DFT results

compound & symmetry & functional & lattice thermal conductivity along a at 300 K by the Boltzmann equation in HSE06 [W/(m K)] & lattice thermal conductivity along b at 300 K by the Boltzmann equation in HSE06 [W/(m K)] & lattice thermal conductivity along c at 300 K by the Boltzmann equation in HSE06 [W/(m K)] & free path beyond which half of the heat is carried at 300 K by the Boltzmann equation in HSE06 [nm] & mean lattice thermal conductivity with one isotope of each element at 300 K by the Boltzmann equation in HSE06 [W/(m K)] & share of the heat-carrying phonons' scattering that is by four-phonon collisions at 300 K by the Boltzmann equation in HSE06 [%] & experiment \\
\hline
ThCu$_2$Ba$_2$S$_5$ & C2/m & HSE06 & 1.22 & 2.03 & 1.33 & 19.1 & 1.53 & 14.0 & - \\
Sc$_2$MgO$_4$ & Fd$\bar{3}$m & HSE06 & 23.16 & 23.16 & 23.16 & 111.1 & 23.33 & 3.3 & - \\
beta-LaSc3(BO3)4 & R32 & HSE06 & 3.41 & 3.41 & 3.23 & 6.8 & 3.40 & 22.5 & LaSc3(BO3)4 (monoclinic, C2/c): thermal conductivity 3.2 W/(m K) (single crystal, 300 K, undoped); LaSc3(BO3)4 (phase not stated): thermal conductivity 3.52 W/(m K) (undoped host) \\
Ga4TiO8 & C2/m & HSE06 & 5.14 & 16.79 & 7.38 & 32.4 & 9.95 & 11.4 & - \\
CuTmTe$_2$ & R$\bar{3}$m & HSE06 & 2.40 & 2.40 & 2.74 & 41.4 & 2.52 & 22.0 & - \\
antiperovskite BiCa$_3$N & - & HSE06 & 5.24 & 5.24 & 5.24 & 11.2 & 5.30 & 7.3 & - \\
hexagonal GaYO$_3$ & P6$_3$cm & HSE06 & 8.79 & 8.79 & 13.49 & 91.4 & 10.46 & 3.7 & - \\
BaZrB$_2$O$_6$ & R$\bar{3}$c & HSE06 & 2.43 & 2.43 & 1.88 & 7.7 & 2.28 & 25.5 & - \\